First-principles data

Compound  Case  Method  Remark  Oxygen-17 quadrupolar coupling C_Q [MHz]
low-density a-InGaZnO₄ (ρ = 5.53 g/cm³)  O atom (bonded to 1 In, 2 Ga and 1 Zn at 1.89 to 2.24 Å), quenched structure 8, no defects  r2SCAN with semicore states  such values missed their lab check; a learned potential made the glass  -3.28